Crystal, Case, Theory, Remark, NQCC C_Q for ¹⁷O [MHz]
low-density a-InGaZnO4 (ρ = 4.75 g/cm³), "O atom (bonded to 1 Ga and 2 Zn; 3.31 Å from the defect) at interstitial H (charge -1; as a hydroxyl; nearest metals Zn at 2.6 Å, In at 2.7 Å, Ga at 2.7 Å, Zn at 2.8 Å and Ga at 2.9 Å)", HSE06 on r²SCAN geometries, "such values missed their lab check; a learned potential made the glass; metals trap two of the electrons, and in HSE06 such forms are almost never as stable as charge +1; includes a lasting rearrangement of the glass", 4.96